Calculated properties

Task: estimate the r2SCAN+U result for monoclinic Cr2CaNaO6 (Pc, #7).
Answer: maximum magnetic moment on an individual atom 2.35 μ_B, spontaneous magnetization 0.00 T and energy of the lowest non-ferromagnetic order relative to the ferromagnetic state -75 meV per magnetic atom

Task: estimate the r2SCAN result for triclinic CoHF3·H2O (P1, #1).
Answer: maximum magnetic moment on an individual atom 2.57 μ_B, spontaneous magnetization 0.00 T and energy of the lowest non-ferromagnetic order relative to the ferromagnetic state -43 meV per magnetic atom

Task: estimate the r2SCAN result for RhIrB (Pnma).
Answer: maximum magnetic moment on an individual atom 0.19 μ_B, spontaneous magnetization 0.10 T, unsigned degree of spin polarisation at E_F 2 % and energy of the lowest non-ferromagnetic order relative to the ferromagnetic state 2 meV per magnetic atom

Task: estimate the r2SCAN result for spinel Ti2LiO4 (Fd-3m, #227).
Answer: maximum magnetic moment on an individual atom 0.20 μ_B, spontaneous magnetization 0.09 T, unsigned degree of spin polarisation at E_F 23 % and energy of the lowest non-ferromagnetic order relative to the ferromagnetic state 4 meV per magnetic atom